Compound	Space group	Case	Functional	Remark	Result
h-BN	P63/mmc	Si on B's site next to interstitial H, at the measured lattice, charge +1, spin 1/2, about Cs symmetry	DD-PBE0 on HSE06 geometries	this charge is never the stable one	summed spin population Σρ(B) 0.08 electrons; summed spin population Σρ(H) 0.02 electrons; summed spin population Σρ(N) 0.32 electrons; summed spin population Σρ(Si) 0.58 electrons
GaN	-	complex of boron replacing gallium and lithium replacing gallium, charge state -1, total spin 1/2, approximate point group C1	PBEsol on HSE06 geometries	-	summed spin population Σρ(B) -0.01 electrons; summed spin population Σρ(Ga) 0.01 electrons; summed spin population Σρ(Li) 0.01 electrons; summed spin population Σρ(N) 0.98 electrons